## Cu2NiSn (Ama2)
MACE-MPA-0 (machine-learned potential) results
softest optical mode frequency at q = 0 (negative if unstable): 77.44 cm^-1

## ordered AlAs$_{0.5}$Sb$_{0.5}$ (P3m1, #156)
PBEsol results
softest optical mode frequency at q = 0 (negative if unstable): 52.09 cm^-1

## intermetallic Fe$_{3}$CoNi$_{3}$ (Imm2, #44)
MACE-MPA-0 (machine-learned potential) results
softest optical mode frequency at q = 0 (negative if unstable): 64.00 cm^-1

## intermetallic Pt$_{2}$Ni$_{3}$Cu (P2/m, #10)
EAM (force field) results
softest optical mode frequency at q = 0 (negative if unstable): 58.02 cm^-1

## Ga3PAsSb (Cm)
PBEsol results
softest optical mode frequency at q = 0 (negative if unstable): 60.20 cm^-1

## MnCuZn2 (P4/mmm)
SevenNet-l3i5 (machine-learned potential) results
softest optical mode frequency at q = 0 (negative if unstable): 101.3 cm^-1

## intermetallic FeCo$_{2}$Ni (I$\bar{4}$m2, #119)
EAM (force field) results
softest optical mode frequency at q = 0 (negative if unstable): 190.2 cm^-1

## InCu$_{3}$O$_{2}$ (indium copper oxide) (R$\bar{3}$m, #166)
PBE results
softest optical mode frequency at q = 0 (negative if unstable): 53.92 cm^-1

## YbBiSb (ytterbium bismuth antimonide) (Amm2, #38)
PET-OMat-S (machine-learned potential) results
softest optical mode frequency at q = 0 (negative if unstable): 13.56 cm^-1

## Nb$_{2}$MnSi$_{6}$ (niobium manganese silicide) (C222, #21)
MACE-MPA-0 (machine-learned potential) results
softest optical mode frequency at q = 0 (negative if unstable): 143.9 cm^-1

## Sb$_{4}$SSe$_{2}$Te$_{3}$ (Cm, #8)
PET-MAD-S 1.6+D3(BJ) (machine-learned potential) results
softest optical mode frequency at q = 0 (negative if unstable): 40.34 cm^-1

## In2PAs (I-42d)
PET-OMat-S (machine-learned potential) results
softest optical mode frequency at q = 0 (negative if unstable): 58.09 cm^-1

## ordered Cd$_{0.2}$Zn$_{0.8}$S (R3m, #160)
PET-MAD-S 1.6 (machine-learned potential) results
softest optical mode frequency at q = 0 (negative if unstable): 36.07 cm^-1

## Zr$_{2}$N$_{2}$ClBr (R3m, #160)
PBE+D3(BJ) results
softest optical mode frequency at q = 0 (negative if unstable): 96.50 cm^-1

## LuScNi$_{2}$Sb$_{2}$ (lutetium scandium nickel antimonide) (R3m, #160)
SevenNet-l3i5+D3(BJ) (machine-learned potential) results
softest optical mode frequency at q = 0 (negative if unstable): 80.72 cm^-1

## LiAsSe2 (C2/m)
PBEsol results
softest optical mode frequency at q = 0 (negative if unstable): 67.69 cm^-1